Simulation summary

Fe3RhCo2 (space group P4/mmm), neutral Rh vacancy, 24-atom cell | PBEsol+DMFT | largest screened d-shell local moment in the paramagnetic phase: 2.651 μ_B | maximum instantaneous local moment of a d shell: 2.849 μ_B
YAuAgGa (space group Imm2, orthorhombic) | r2SCAN meta-GGA | average volume per atom: 20 A^3/atom